{"formula": "BaCo2Pb2", "sg": "I4/mmm", "xc": "DFT (r2SCAN)", "calculated energy gap [eV]": 0.00}
{"formula": "InTaO4", "sg": "Cmcm", "case": "-2.4% biaxial strain in the (001) plane", "xc": "M06-SX", "calculated energy gap [eV]": 5.04}
{"formula": "Co₂PtV₃", "sg": "P4/mmm", "xc": "AM05", "calculated energy gap [eV]": 0.00}
{"formula": "Ni₂Sc₇Te₂", "sg": "Imm2", "case": "-1.5% strain applied along the [100] axis", "xc": "DFT (LDA)", "calculated energy gap [eV]": 0.00}
{"formula": "GeSSb₄Te₆", "sg": "P3̄m1", "xc": "optB88-vdW", "calculated energy gap [eV]": 0.26}
{"formula": "Ba₂FeTaO₆ (barium iron tantalate)", "sg": "P4/mmm", "case": "+1.6% (001) biaxial strain", "xc": "DFT-PBEsol", "remark": "not the ground state", "calculated energy gap [eV]": 0.00}
{"formula": "MgSe₃Sn₂", "sg": "Immm", "xc": "SOGGA", "calculated energy gap [eV]": 0.00}
{"formula": "O₈P₂SrTi", "sg": "C2/c", "xc": "TPSS", "calculated energy gap [eV]": 2.93, "expt.": "O8P2SrTi (phase not stated): optical gap 3.6 eV (UV absorption edge, UV-Vis absorption)"}